revPBE gives ordered CdSe₀.₂₅S₀.₇₅ (P4̄3m, no. 215) a cell volume per atom of 28 Å3/atom.
GGA-PBEsol predicts that the (010) surface of PtPdSi (C2/m) (7.9 Å film) has a surface formation energy of 1.6 J m-2.
GGA-PBE gives the Zr_Sc defect (site 2 of 2) in Y₃Sc₂In₃N₈ (yttrium scandium indium nitride) (Pm, no. 6) (1 in 4) a calculated widest gap in the density of states around EF of 1.085 eV and a calculated HOMO-LUMO gap of 0.000 eV.
PET-OMat-S (machine-learned potential) predicts that InGaNAs (112̄0) (R3m, no. 160) (3.7 Å film) (remark: doubtful: the cell's symmetry or starting geometry may have kept it from a lower structure) has a surface formation energy of 0.0 J m-2.
GGA-PBEsol predicts that the F_O defect in Y₄ZnP₄O (P4̄3m, no. 215) (1 in 4) has a substitution energy of -0.4 eV.
GGA-PBE gives the (100) surface of LiBGeO4 (I-4) (9.0 Å film) an IP of 7.2 eV.
GGA-PBEsol gives ordered Pt₂Ge₀.₅Si₀.₅ (100) (C2/m, no. 12) (6.6 Å film) a work function φ of 5.1 eV.
r2SCAN meta-GGA gives the Sn_Mo defect in WMo₂TaN₄ (tungsten molybdenum tantalum nitride) (P6̄m2, no. 187) (1 in 8) a unit-cell edge length a of 2.876 Å, a lattice parameter c of 11.71 Å, a mean distance between the dopant and its 6 nearest neighbours of 2.394 Å and a ΔV_atom/V_atom of 2.371 %.
SevenNet-l3i5 (machine-learned potential) predicts that MgCdIn₄O₈ (magnesium cadmium indium oxide) (F4̄3m, no. 216) has a formation energy from the elements of -1.7 eV per atom.
HSE06 hybrid DFT predicts that Bi₃Sb₃SeTe₈ (P1, no. 1) has a calculated widest gap in the density of states around EF of 0.394 eV and a calculated HOMO-LUMO gap of 0.394 eV.
MACE-MPA-0+D3(BJ) (machine-learned potential) predicts that a 2D form of W₂MoS₃Se₃ (Cm, no. 8) (1 layer) has a formation energy from the elements of -0.7 eV per atom.
GGA-PBEsol gives ordered Sc₀.₅Ga₀.₅N (Pmc2₁, no. 26) a unit-cell edge length a of 3.352 Å, a cell length b of 5.918 Å, a lattice parameter c of 5.100 Å, a density of 4.684 g cm⁻³, an avg. NN distance rNN of 1.978 Å and a closest atom–atom distance of 1.932 Å.